When the band of the O-H stretch of hydrogen-bonded OH bonded to Si (the higher in wavenumber of 2 such; one mode per cell) at the reacting site after the step (O)2Hf(NEtMe)2* + H2O → (O)2Hf(NEtMe)(OH)* + HNEtMe (earlier: Hf(NEtMe)4 binds at O-H and loses NEtMe as HNEtMe, then the grafted group loses NEtMe as HNEtMe to another O-H) on SiO2 (amorphous, surface OH: 4.1 nm⁻²) (cell area 1.5 nm²) is calculated with r2SCAN+rVV10 (remark: not checked against measurements; one small patch, and a learned potential made the glass; the product may have lower forms), the per-cell infrared absorption intensity for light polarized normal to the surface is 11 km/mol.